Simulation summary

Q: What does HISS give for CrHfN₄VZr [Pmm2]?
A: The magnetic moment is 0.62 μB/atom.

Q: What does r²SCAN+rVV10 give for the (100) surface of TiV6Mn2 [C2/m] (4.4 Å film) (remark: doubtful)?
A: The magnetic moment is 1.46 μB/atom.